| Formula | Space group | System | Functional | Result |
|---|---|---|---|---|
| ZrNbMoN3 | P21/m | +2% uniaxial strain along [001] | PBEsol | a 5.136 Å; lattice parameter b 5.502 Å; lattice parameter c 5.259 Å; ρ 8.344 g/cm^3; mean nearest-neighbor separation 2.177 Å; shortest center-to-vertex distance in the N coordination polyhedron 2.154 Å |
| rhombohedral MoS2Se2W | R3m, #160 | at 2 GPa | GFN1-xTB (tight binding) | atomic volume 17.6 Å³ per atom |